Computed values

Formula; Space group; Case; Theory; Median MFP of heat-carrying phonons [nm]; Median heat-carrier speed [km/s]; Median phonon lifetime (heat-carrying modes) [ps]
InBaGeF; P4/nmm; at 300 K; r2SCAN+rVV10; 25; 1.9; 11
platinum diphosphide (PtP2); Pnnm; at 600 K; r²SCAN; 110; 3.1; 32
neodymium ferroborate (NdFe3(BO3)4); R32; at 600 K; r2SCAN+U; 2.6; 2.6; 0.97
Sm4O4Se3; Amm2; at 600 K; r²SCAN; 8.5; 2.3; 4.2
Ag2MgSnS4; I-4; at 300 K; r²SCAN; 17; 1.6; 10
ZrSrGe2O7; C2; at 600 K; r²SCAN; 2.1; 2.6; 0.86
zinc beryllium sulfide (ZnBeS2); P3m1; at 300 K; r²SCAN; 170; 3.4; 40
Ga2MgTe2Se2; P1; at 300 K; r2SCAN+rVV10; 83; 1.8; 40